Simulation summary

Compound & System & Theory & Remark & Result \\
\hline
gas-phase reaction Hf(CH3O)(MeCp)2(CH3) + SiH3NHSiH3 → Hf(N(SiH3)2)(CH3O)(MeCp)(CH3) + MeCpH & second reactant: a molecular model of an imide bridge; surface modeled: silicon nitride; MeCpH: 1-methylcyclopentadiene & PBE0-D3(BJ)//ωB97X-D3(BJ) & not checked against measurements & ΔrH(298 K) 37.7 kJ mol⁻¹ \\
gas-phase protolysis Ir(acac)(cod) + N2H4 → Ir(NH2NH)(cod) + Hacac & Hacac: acetylacetone (enol), acac: acetylacetonate, cod: 1,5-cyclooctadiene & PBE0-D3(BJ)//ωB97X-D3(BJ) & the same calculation in ωB97M-V missed its lab check on transition metals' reaction enthalpies & ΔrH(298 K) 99.1 kJ mol⁻¹ \\
gas-phase reaction GeEt4 + H2S → GeEt3(SH) + C2H6 & - & CCSD(T)//PBE0-D3(BJ) & not checked against measurements & ΔH_rxn at 298 K -70.7 kJ mol⁻¹ \\
gas-phase reaction SbI3 + HF → SbFI2 + HI & - & CCSD(T)//PBE0-D3(BJ) & not checked against measurements & ΔH_rxn at 298 K 46.5 kJ mol⁻¹ \\
the gas-phase reaction Si(OCH3)3(CH2CH2CH3) + Si(CH3)(OSiH3)3 → Si(CH3)(OCH3)2(CH2CH2CH3) + Si(OCH3)(OSiH3)3 & second reactant: a molecular model of a methyl; surface modeled: a low-k organosilicate & r²SCAN-D4//ωB97X-D3(BJ) & not checked against measurements & ΔrH(298 K) 4.5 kJ mol⁻¹ \\
gas-phase ligand exchange CoCp2 + AlH3 → CoHCp + AlH2Cp & - & PW6B95-D3(BJ)//ωB97X-D3(BJ) & not checked against measurements & ΔrH(298 K) 74.9 kJ mol⁻¹ \\
the gas-phase abstraction Si(CH3)3(N(CH3)2) + H → Si(CH2)(CH3)2(N(CH3)2) + H2 & - & r²SCAN-D4//ωB97X-D3(BJ) & - & ΔrH(298 K) -25.5 kJ mol⁻¹ \\
the gas-phase abstraction Al(CH3CH(CH3)O)(CH3)2 + CH3 → Al(CH3CH(CH3)O)(CH2)(CH3) + CH4 & - & r²SCAN-D4//ωB97X-D3(BJ) & - & ΔrH(298 K) -22.6 kJ mol⁻¹ \\
the gas-phase reaction Al(CH3O)I2 → AlHI2 + HCHO & - & ωB97M(2)//PBE0-D3(BJ) & not checked against measurements & ΔrH(298 K) 213.4 kJ mol⁻¹ \\
H + YCl₃ → HCl + YCl₂ (abstraction, gas phase) & - & r²SCAN-D4//ωB97X-D3(BJ) & the same calculation in ωB97M-V missed its lab check on transition metals' reaction enthalpies & ΔrH(298 K) 86.8 kJ mol⁻¹ \\
gas-phase ligand exchange RhCp(CO)2 + AlH3 → RhH(CO)2 + AlH2Cp & - & CCSD(T)//ωB97X-D3(BJ) & not checked against measurements & ΔrH(298 K) 116.7 kJ mol⁻¹ \\
insertion reaction SiH₂I₂ + SiCl₂ → SiH₂ISiCl₂I in the gas phase & - & CCSD(T)//ωB97X-D3(BJ) & - & ΔrH(298 K) -145.3 kJ mol⁻¹ \\